revTPSS predicts that substitutional Bi on the Te site (site 1 of 3) in a sheet of WMoSeTe3 (1-in-18 replacement) (remark: doubtful) has an electron work function of 5.10 eV. MS0 predicts that the (100) surface of Ni2MnGa [I4/mmm] (t_film = 5.6 Å) has an electron work function of 4.42 eV. r2SCAN predicts that a nanosheet of AgBrCl [Cm] (2-layer) (remark: doubtful) has an electron work function of 6.53 eV. PBEsol predicts that the (11-20) surface of CsNdS2 [R-3m] (t_film = 4.2 Å) has an electron work function of 3.69 eV. SOGGA predicts that the (100) surface of Rh3Ga [Pmmn] (t_film = 8.7 Å) has an electron work function of 4.89 eV. HSE12s gives the (0001) surface of NiCu2Sn4 [R-3m] (8.8 Å film) an electron work function of 4.14 eV. r2SCAN predicts that the (110) surface of WAs [I41md] (t_film = 3.5 Å) has an electron work function of 4.54 eV. HSE06 gives the (0001) surface of Rh2Pd [P-3m1] (t_film = 13.2 Å) an electron work function of 5.10 eV. r²SCAN+SOC predicts that the (010) surface of Au8Ag3Al2 [Cmmm] (t_film = 14.9 Å) (remark: doubtful) has an electron work function of 4.36 eV. HSE06 gives the (010) surface of GeSiCSn [Pmm2] (5.6 Å film) an electron work function of 4.64 eV. r²SCAN+rVV10 predicts that the (110) surface of Cr3Ru [P4/mmm] (t_film = 4.0 Å) (remark: doubtful: the run may have ended in a false, metastable or unconverged electronic or spin state) has an electron work function of 4.54 eV. PBEsol gives the (100) surface of ScZrTi2P2 [I4mm] (t_film = 5.5 Å) an electron work function of 3.58 eV. HSE06 predicts that the (100) surface of CaPdGa2Ge [I4mm] (t_film = 4.1 Å) has an electron work function of 3.61 eV. LDA predicts that the (11-20) surface of scandium monosulfide [P63/mmc] (t_film = 7.2 Å) has an electron work function of 3.38 eV. HISS gives the neutral Te vacancy in a sheet of LaTe2S (supercell of 32 atoms) (remark: doubtful) an electron work function of 5.10 eV. r²SCAN+SOC predicts that the (100) surface of MgLaRhGe2 [I-4m2] (10.4 Å film) has an electron work function of 3.63 eV. PBEsol gives the (10-10) surface of NiCuAl4 [P-3m1] (t_film = 9.8 Å) an electron work function of 4.15 eV. r²SCAN+SOC predicts that the (100) surface of CaHf2Ir2 [I4/mmm] (8.8 Å film) has an electron work function of 3.49 eV. r2SCAN predicts that the (11-20) surface of Ti4C2GeSn [P-6m2] (t_film = 7.8 Å) has an electron work function of 3.62 eV. PBEsol predicts that the (11-20) surface of Hf2S [P-3m1] (6.8 Å film) has an electron work function of 3.47 eV. MS-B86bl gives the (100) surface of Ir2Pt [I4/mmm] (5.5 Å film) an electron work function of 5.11 eV. MS1 predicts that a thin film exposing the (11-20) face of SrMgZn2Ge2 (thickness ≈ 9 Å, indices referred to the ordered cell) has an electron work function of 3.21 eV. PBEsol gives the (10-11) surface of VNi6Ge6 [P6/mmm] (3.8 Å film) an electron work function of 4.65 eV. HSE06 gives the (10-10) surface of ScNiAl [P-62m] (5.9 Å film) an electron work function of 3.23 eV.